{"compound": "Ga4In3P6As", "space_group": "R3m", "method": "PET-OMAD-S (machine-learned potential)", "bulk modulus [GPa]": 69}
{"compound": "Zn2AgSr2Sb3", "space_group": "P6_3/mmc", "system": "under 0.5 GPa", "method": "GGA-PBEsol", "bulk modulus [GPa]": 50}
{"compound": "Cu5Ni", "space_group": "Cmmm", "system": "under 5 GPa", "method": "r²SCAN", "bulk modulus [GPa]": 199}
{"compound": "Pd3Ni5Nb", "space_group": "Imm2", "method": "MACE-MPA-0 (machine-learned potential)", "bulk modulus [GPa]": 191}
{"compound": "CaScPb6", "space_group": "P4/mmm", "method": "PET-OMat-S (machine-learned potential)", "bulk modulus [GPa]": 43}
{"compound": "half-Heusler SnPtMg", "method": "HSE", "bulk modulus [GPa]": 102}
{"compound": "Ca2LaIn9", "space_group": "I4/mmm", "system": "I4/mmm order with 67% unlike pairs", "method": "GGA-PBEsol", "bulk modulus [GPa]": 49}
{"compound": "CuSrO2", "space_group": "P4/mmm", "system": "in the unit cell of SrAgO2", "method": "r²SCAN", "bulk modulus [GPa]": 63}